Computed values

YSiBrF4 in P21/m by HSE -> calculated smallest direct band-gap energy E_g,dir 3.05 eV, calculated band gap including spin-orbit coupling 3.05 eV
BaHfInP₃ (barium hafnium indium phosphide) in Cmcm, No. 63 by HSE -> calculated smallest direct band-gap energy E_g,dir 0.44 eV